compound	case	theory	remark	result
MoCl4* + B* → MoCl3* + BCl* over Mo(321) at an B precoverage of 16.2 per nm²	surface cell area 1.11 nm²	harmonic transition-state theory on rev-vdW-DF2	this method missed its lab check on clean surfaces' barriers; a pose with a barely broken bond is lower; an adsorbed state may be short-lived; it may split as it lands; the search may have missed a lower arrangement of the layer; only an estimate, as no saddle converged; may be too fast, as any rise to the separated fragments isn't counted	log10 of the forward rate constant in s⁻¹ (200 °C, per site at unit coverages) 13.0; log10 of the forward rate constant in s⁻¹ (300 °C, per site at unit coverages) 13.1; log10 of the forward rate constant in s⁻¹ (400 °C, per site at unit coverages) 13.1
the reaction CF3C(O)2CC(CF3)O* → CC(CF3)O* + CF3C(O)O* on Ir(100)	-	harmonic transition-state theory on optB88-vdW//rev-vdW-DF2	the same calculation in rev-vdW-DF2 missed its lab check on barriers	log10 of the forward rate constant in s⁻¹ (200 °C) 9.0; log10 of the forward rate constant in s⁻¹ (300 °C) 9.8; log10 of the forward rate constant in s⁻¹ (400 °C) 10.3; log10 of the backward rate constant in s⁻¹ (300 °C, per site at unit coverages) 2.2
the reaction CHCCHCHO* → CHCHCCH* + O* on Rh(100)	-	harmonic transition-state theory on optB88-vdW//rev-vdW-DF2	the same calculation in rev-vdW-DF2 missed its lab check on barriers	log10 of the forward rate constant in s⁻¹ (200 °C) 2.2; log10 of the forward rate constant in s⁻¹ (300 °C) 4.1; log10 of the forward rate constant in s⁻¹ (400 °C) 5.5; log10 of the backward rate constant in s⁻¹ (300 °C, per site at unit coverages) 2.4